Q: What does HSE06+D3 give for Cd2SbAs (No. 29)?
A: The net magnetic moment is 0.0 μB per atom.